Simulation summary

At the r2SCAN on r2SCAN+rVV10 geometries level, a surface Mo atom (bonded to 10 Mo, and to C and Ga of the adsorbate; 0.1 Å above the adsorbate-free surface's top heavy atom; one of 3 alike) beside intact adsorbed GaMe3 on bare Mo(110) (coverage 0.89 per nm²) (remark: at best metastable, as a reacted form is lower) shows a Mo Bader charge (ground state) of 0.11 e and an atoms-in-molecules (AIM) charge on Mo with the core vacancy present and its charge counted of -0.34 e.